First-principles data

| Compound | Symmetry | Case | Method | Remark | Result |
|---|---|---|---|---|---|
| MgFeO2 | No. 47 | - | r2SCAN | - | total magnetic moment per atom 0.00 Bohr magnetons per atom |
| CdSnPSb | No. 160 | - | PBE+D3(BJ) | - | B_0 44 GPa |
| HfSi2C3 | No. 186 | - | PBEsol | doubtful | orientationally averaged electronic relative permittivity ε_r,∞ 11.51; long-wavelength index of refraction (isotropic average) 3.392 |
| Si2GeO6 | No. 5 | (001) plane strained biaxially by +2.4%, remaining dimensions unchanged | r2SCAN | - | average electron effective mass 0.53 mₑ |
| TiVO4 | Cmmm | - | r2SCAN+rVV10 | - | N(E) within ~0.2 eV of E_F 0.437 states/eV per atom; spin polarisation near the Fermi level 100 %; largest local magnetic moment (spin contribution) 1.038 μ_B |
| ordered InAs0.25Sb0.75 | No. 115 | - | LDA | - | calculated energy band gap 0.00 eV |
| ordered W0.5Mo0.5S1.5Se0.5 | - | atomically thin sheet | PBEsol | doubtful | VBM depth below vacuum 5.86 eV |
| ordered InTe0.5Se0.25S0.25 | No. 156 | P3m1-ordered, unlike-pair fraction 25% | PBE+D3(BJ) | - | length of lattice vector a 4.153 Å; unit-cell edge length c 16.80 Å; density 5.464 g/cm^3; average nearest-neighbor distance 2.728 Å |
| rutile-type tungsten dioxide | - | - | LDA | - | elastic tensor component C33 560.7 GPa; elastic tensor component C44 158.0 GPa; Poisson's ratio (Hill) 0.293 |
| Co2PtNi | P4/mmm | - | SevenNet-l3i5 (machine-learned potential) | without LO-TO splitting | highest optical phonon frequency at Γ 262 cm⁻¹ |
| Co3Au3Sn2 | No. 187 | - | PBEsol | - | atomic volume 15.6 Å3/atom |
| SrPbAsI | No. 25 | pressure: 2 GPa | PBEsol | - | length of lattice vector a 4.176 Å; lattice parameter b 4.890 Å; unit-cell edge length c 8.005 Å; density 5.045 g/cm^3; average nearest-neighbor distance 2.875 Å; minimum first-shell distance around I 3.126 Å |